Simulation summary

transition-state theory on rev-vdW-DF2//r2SCAN+rVV10 run on bare TiN(100), bis(ethylcyclopentadienyl)ruthenium adsorbed on a full inhibitor layer of benzenethiol (bound by PhSH → C6H5S* + ½ H2; 2.8 per nm²), 1.78 nm² cell (remark: not checked against measurements; with estimated vibrations) finished: molecular desorption activation energy from the local Arrhenius slope at 250 °C = 0.61 eV, lg(k_des/s⁻¹), molecular desorption, T = 150 °C = 10.9, lg(k_des/s⁻¹), molecular desorption, T = 250 °C = 12.4